PET-MAD (a learned potential) predicts that a (10-12) grain boundary in Ru with S in hole 1 and O in hole 3 has a grain boundary segregation energy per defect of -1.35 eV and a GB excess volume of 1.19 Å.
PET-MAD (a learned potential) predicts that a (101̄1) GB in ruthenium decorated with O in void 3, in a supercell 2 times the size of the base cell has a grain boundary segregation energy per defect of -0.319 eV, a specific grain-boundary energy of 0.204 J/m² and a GB excess volume of 0.302 Å.
LDA (Quantum ESPRESSO, on a learned potential's structure) gives a Σ17(410) grain boundary in Mo (structure 2) with substitutional C at the tight site a grain boundary segregation energy per defect of -2.73 eV and a specific grain-boundary energy of 1.16 J/m².
PET-MAD (a learned potential) gives the H-doped Ir Σ3(111) grain boundary (interstitial sites 2 and 3 both occupied) a grain boundary segregation energy per defect of -0.356 eV, a specific grain-boundary energy of -1.71 J/m² and a GB excess volume of 2.25 Å.
PET-OMATPES (a learned potential) gives the Co Σ5(210) GB with interstitial B (site 1) and substitutional B (compressed site) a grain boundary segregation energy per defect of -1.69 eV, a specific grain-boundary energy of -2.42 J/m² and a GB excess volume of 0.758 Å.
PET-MAD (a learned potential) gives the Cl-doped Ir Σ27(115) grain boundary (compact substitutional site) a grain boundary segregation energy per defect of -1.03 eV and a GB excess volume of 0.717 Å.
r2SCAN meta-GGA predicts that the second configuration of the Cu Σ5(210) GB with interstitial O at site 1 has a grain boundary segregation energy per defect of -0.96 eV, a specific grain-boundary energy of 0.568 J/m², a GB excess volume of 0.497 Å and a specific resistance AR of 0.5691 fΩ m².
PET-MAD (a learned potential) gives a (10-14) grain boundary in Ru, second form, with C in hole 1 and C in hole 3 and C for its tight atom a grain boundary segregation energy per defect of -0.743 eV, a specific grain-boundary energy of 0.311 J/m² and a GB excess volume of 0.651 Å.
PET-MAD (a learned potential) predicts that a Σ5(310) grain boundary in Cu with S in hole 1 has a grain boundary segregation energy per defect of -0.522 eV and a GB excess volume of 0.872 Å.
PET-MAD (a learned potential) gives a Σ5(210) copper grain boundary with co-segregated interstitial oxygen (site 1) and interstitial carbon (site 2) a grain boundary segregation energy per defect of -0.885 eV, a specific grain-boundary energy of -1.01 J/m² and a GB excess volume of 1.43 Å.
r2SCAN meta-GGA gives a (112̄3) grain boundary in ruthenium with sulfur occupying interstitial position 2 a grain boundary segregation energy per defect of -2.34 eV, a specific grain-boundary energy of 0.51 J/m², a GB excess volume of 0.610 Å and a specific resistance AR of 0.7113 fΩ m².
r2SCAN meta-GGA gives a Σ5(310) copper grain boundary with carbon occupying interstitial position 3 a grain boundary segregation energy per defect of -0.876 eV, a specific grain-boundary energy of 0.274 J/m², a GB excess volume of 0.516 Å and a specific resistance AR of 0.6888 fΩ m².
r2SCAN meta-GGA predicts that a Σ5 (310) grain boundary in tungsten with silicon replacing the host atom at the spacious site has a grain boundary segregation energy per defect of -1.10 eV, a GB excess volume of 1.20 Å and a specific resistance AR of 1.974 fΩ m².
PET-MAD (a learned potential) predicts that a vacancy-containing Ru (101̄2) grain boundary (large-volume Ru site vacant) has a grain boundary segregation energy per defect of 0.12 eV, a specific grain-boundary energy of 2.95 J/m² and a GB excess volume of 0.868 Å.
PET-MAD (a learned potential) predicts that a Σ13(510) grain boundary in Cu, second form, with S in hole 2 and C for its tight atom has a grain boundary segregation energy per defect of -0.513 eV, a specific grain-boundary energy of 0.533 J/m² and a GB excess volume of 0.882 Å.
r2SCAN (our DFT code, relaxing) predicts that a Ru (202̄1) grain boundary with O at interstitial site 1, C at interstitial site 3 and substitutional O at the loose site has a grain boundary segregation energy per defect of -1.36 eV, a GB excess volume of 1.13 Å and a specific resistance AR of 1.113 fΩ m².
r2SCAN (our DFT code, on a learned potential's structure, mesh ang: 32) gives a Ru (202̄3) grain boundary with C at interstitial site 3, substitutional S at the loose site and a vacancy at the tight site a grain boundary segregation energy per defect of -1.59 eV and a specific grain-boundary energy of 0.861 J/m².
PET-MAD (a learned potential) gives a Σ5(310) grain boundary in Cu with its roomy atom taken out and its tight atom taken out, in a 2-fold cell a grain boundary segregation energy per defect of -0.805 eV and a GB excess volume of 0.344 Å.
r2SCAN (VASP) gives a Σ5(310) cobalt grain boundary with carbon occupying interstitial position 1 a grain boundary segregation energy per defect of -0.878 eV and a specific grain-boundary energy of 0.691 J/m².
PET-MAD (a learned potential) predicts that a Σ3(112) grain boundary in Mo with O in hole 1 and S for its roomy atom and S for its tight atom, in a 6-fold cell has a grain boundary segregation energy per defect of -1.03 eV, a specific grain-boundary energy of -0.0874 J/m² and a GB excess volume of 0.550 Å.
r2SCAN meta-GGA predicts that a (101̄4) grain boundary in ruthenium with chlorine occupying interstitial position 2 has a grain boundary segregation energy per defect of -3.01 eV, a specific grain-boundary energy of 0.101 J/m², a GB excess volume of 0.695 Å and a specific resistance AR of 0.6873 fΩ m².
PET-MAD (a learned potential) predicts that a Σ5(310) molybdenum grain boundary with co-segregated interstitial boron (site 1) and interstitial carbon (site 3) has a grain boundary segregation energy per defect of -2.04 eV, a specific grain-boundary energy of -2.51 J/m² and a GB excess volume of 0.718 Å.
PET-OMATPES (a learned potential) predicts that a Σ5 twist (100) grain boundary in Co, second form, with S in hole 1 and B in hole 2 and B for its tight atom has a grain boundary segregation energy per defect of -1.34 eV, a specific grain-boundary energy of -0.471 J/m² and a GB excess volume of 1.02 Å.
PET-MAD (a learned potential) predicts that a Σ9(114) grain boundary in W with B in hole 1 and C in hole 3 has a grain boundary segregation energy per defect of -2.59 eV, a specific grain-boundary energy of -1.50 J/m² and a GB excess volume of 0.633 Å.